tetragonal GaAl4P2As3 (I-4m2, No. 119) was studied in HSE06, where its volume equals 21.8 Å³ per atom.
tetragonal Ba4Hf3S10 (I4/mmm, No. 139) ([100]–[001] shear strain: +3.6%) was studied in r2SCAN, where its mean distance to the nearest neighbour equals 2.673 Å, its shortest distance from Ba to its first shell of neighbours equals 3.126 Å and its longest distance from Ba to its first shell of neighbours equals 3.629 Å.
Within LAK, tetragonal Tl2VSCl5 (I4mm, No. 107) (remark: doubtful: it includes the strain energy of another functional's geometry) is found to have an energy of formation of -1.30 eV per atom.
orthorhombic Al4PAs3 (Amm2, No. 38) was studied in r2SCAN+D4, where its calculated band gap equals 1.63 eV.
La8Y2Sb2SeS3 (C2/m) was studied in r2SCAN, where its density of states within about 0.4 eV of the Fermi level equals 0.952 states/eV per atom.
Within PBEsol, monoclinic Ba2Zn2Pb (C2/c, No. 15) is found to have a density of states within about 0.2 eV of the Fermi level of 0.685 states/eV per atom, a shear modulus (Hill average) of 13.63 GPa, a Young's modulus (Hill average) of 35.57 GPa, a Poisson's ratio (Hill average) of 0.305, a longitudinal speed of sound in a polycrystal of 2.684 km/s and a transverse speed of sound in a polycrystal of 1.421 km/s.
rhombohedral MgGa2SnO6 (R3, No. 146) was studied in SevenNet-0 (machine-learned potential), where its energy of formation equals -1.98 eV per atom.
Within PBEsol, orthorhombic GaVO4 (Cmcm, No. 63) (cell parameters taken from AlVO4) (remark: doubtful) is found to have a hole mass (harmonic mean over directions) of 1.422 m_e.